BiSr2I (space group R-3m, No. 166) was studied in r2SCAN+rVV10 shifted to the HSE06 gap, where its n(0) equals 2.58, its high-frequency dielectric constant equals 6.65, its refractive index at 589 nm equals 3.07, its long-wavelength refractive-index anisotropy equals 0.050, its optical birefringence at 589 nm equals 0.044 and its direct optical absorption onset E_onset at 1 μm⁻¹ equals 1.68 eV. Within r2SCAN+rVV10 shifted to the HSE06 gap, AlCsGeSe3 (space group Cmcm, No. 63) is found to have a n(0) of 2.78, a high-frequency dielectric constant of 7.76, a refractive index at 589 nm of 2.87, a long-wavelength refractive-index anisotropy of 0.687, an optical birefringence at 589 nm of 0.652 and a direct optical absorption onset E_onset at 1 μm⁻¹ of 1.48 eV. SnZnBa2S5 (space group Cmc2_1, No. 36) was studied in r2SCAN+rVV10 shifted to the HSE06 gap, where its n(0) equals 2.41, its high-frequency dielectric constant equals 5.80, its refractive index at 589 nm equals 2.58, its long-wavelength refractive-index anisotropy equals 0.076, its optical birefringence at 589 nm equals 0.118 and its direct optical absorption onset E_onset at 1 μm⁻¹ equals 1.83 eV. Within r2SCAN+rVV10 shifted to the HSE06 gap, C12H16CoN2O8 (space group Imm2) is found to have a n(0) of 1.71, a high-frequency dielectric constant of 2.91, a refractive index at 589 nm of 1.74, a long-wavelength refractive-index anisotropy of 0.194, an optical birefringence at 589 nm of 0.238 and an Abbe number (ν_d) of 22.